DFT results

With rev-vdW-DF2 on r2SCAN+rVV10 geometries, we obtain for one N2 molecule on free-standing trigonal-prismatic (1H) monolayer MoS2 with a single-ring pore of three Mo and three S columns (chemisorbed) (remark: one such state, which may not be the lowest) a largest absolute site moment pointing against the main moment, in its PAW sphere of 0.33 Bohr magnetons and a largest on-site moment in the PAW sphere, magnitude of 0.33 Bohr magnetons.
Calculations on a lone N2 molecule on free-standing graphene with a one-ring nanopore of six missing atoms (saddle-point configuration for penetration) with rev-vdW-DF2 on r2SCAN+rVV10 geometries (remark: a lower path may be missing; the gas bonds to the opening on its way, and may stay there; the molecule can also react with the sheet) yield a largest absolute site moment pointing against the main moment, in its PAW sphere of 0.53 Bohr magnetons and a largest on-site moment in the PAW sphere, magnitude of 0.53 Bohr magnetons.